amorphous phase of In-Ga-Zn-O with 1:2:1 cation stoichiometry, O atom (bonded to 1 In, 2 Ga and 1 Zn; 2.94 Å from the defect) at interstitial H (charge -1; as H on metal; nearest metals Ga at 1.6 Å, Ga at 2.4 Å, Ga at 2.7 Å, Ga at 2.8 Å and Zn at 3.4 Å) / r2SCAN (remark: not checked against measurements; a learned potential made the glass; usually not the lowest form at this charge; without the cell's charged background, about 0.2 eV higher per unit of positive charge; with the core hole its sign may differ) / O 1s binding energy shift without final-state effects, relative to the O average in the defect-free film: 0.38 eV / initial-state chemical shift of the O 1s XPS binding energy from the same atom's defect-free value: -0.12 eV
isolated neutral Y–In atom pair, lowest-energy spin-unrestricted solution found / scalar-relativistic r²SCAN / N↑ − N↓ at 0.7 Å separation: 4 / N↑ − N↓ at 0.8 Å separation: 2 / N↑ − N↓ at 0.9 Å separation: 2 / N↑ − N↓ at 1 Å separation: 2 / N↑ − N↓ at 1.1 Å separation: 2 / N↑ − N↓ at 1.2 Å separation: 2
hydroxyl-covered (0001) face of alpha-Al<sub>2</sub>O<sub>3</sub> with 15.3 bridged OH groups/nm², band of the rock of CH3 bonded to N (mixed with the bend of OH bonded to two Al; the 2nd highest in wavenumber of 3 such; 2 modes per cell) at the reacting site after the step O-H* + SiMe2(NMe2)2 → O-SiMe2(NMe2)* + HNMe2, cell covering 1.4 square nanometres / r²SCAN+rVV10 (remark: such values missed their lab check in r2SCAN+rVV10; the product may have lower forms) / ν̃_harm of the band's lowest-wavenumber component: 1156 cm-1 / highest harmonic normal-mode frequency within the band: 1180 cm-1
H* + Ti(C<sub>2</sub>H<sub>5</sub>)Br<sub>3</sub>* → C<sub>2</sub>H<sub>6</sub>* + TiBr<sub>3</sub>* on Al-terminated Al<sub>3</sub>Ti(110) / harmonic transition-state theory on rev-vdW-DF2 (remark: this method missed its lab check on barriers; the program warned about an electronic state) / log10 of the reverse rate coefficient in s⁻¹ per surface site at 300 °C, for unit coverages of the reacting species: 1.5